IrSbTe [Pmn2_1] by AM05 -> formation enthalpy -0.39 eV atom⁻¹
InSc2Se4Cl [C2/m] by PBEsol (remark: doubtful: the gap is so narrow that the bands may be inverted) -> electron band mass 0.34 m₀
Sn2NiY [Cmcm] by PBEsol -> theoretical band gap 0.00 eV
MoNb2Al [Fm-3m] by PET-OMat-S (machine-learned potential) -> lowest optical-branch frequency at the BZ center (negative for an imaginary mode) 127.1 cm^-1
ZnPt2Fe [P4/mmm] by r2SCAN -> formation enthalpy -0.47 eV atom⁻¹
CrAgLiO4 [I-4], +1.2% [001] uniaxial strain by LDA -> ΔE vs. the undeformed cell 0.118 meV atom⁻¹, applied uniaxial stress (σ > 0 for tension) 0.237 GPa
CsRbCu2H4 [F-43m] by LDA -> formation enthalpy -0.21 eV atom⁻¹
Al3Rh2 [Fddd] by r2SCAN -> atomic volume 13.9 Å³/atom